Computed values

Q: What does HSE06 + spin-orbit coupling give for holes in As2Se3 (space group P-1, #2)?
A: The peak thermoelectric power factor per relaxation time at 300 K is 4.9 ×10¹⁰ W/(m K² s), the peak thermoelectric power factor per relaxation time at 600 K is 11 ×10¹⁰ W/(m K² s) and the peak thermoelectric power factor per relaxation time at 900 K is 15 ×10¹⁰ W/(m K² s).

Task: estimate the r2SCAN + spin-orbit coupling result for holes in BaZnP2O7 (space group P-1, #2) (remark: The holes are so heavy that they may hop rather than move in bands, which the calculation assumes).
Answer: peak thermoelectric power factor per relaxation time at 300 K 5.3 ×10¹⁰ W/(m K² s), peak thermoelectric power factor per relaxation time at 600 K 6.3 ×10¹⁰ W/(m K² s) and peak thermoelectric power factor per relaxation time at 900 K 8.6 ×10¹⁰ W/(m K² s)